Calculated properties

compound  system  theory  remark  result
N DB (two Si backbonds) + H near the Si$_{3}$N$_{4}$/Si(001) interface  0.4 Å into the amorphous Si3N4 from interface 1  r2SCAN  one site in one model; shallow levels aren't counted; a lower structure may be missing  defect charge stable across the Si bandgap 0.00 e
the reaction Si2Cl6* → SiCl2SiCl3* + Cl* on Si-terminated NiSi2(111)  -  r2SCAN+rVV10//rev-vdW-DF2  the same calculation in rev-vdW-DF2 missed its lab check  forward barrier E$_{a}$,fwd, referenced to the adsorbed reactant 0.80 eV; TS energy vs. gas-phase reactant 0.29 eV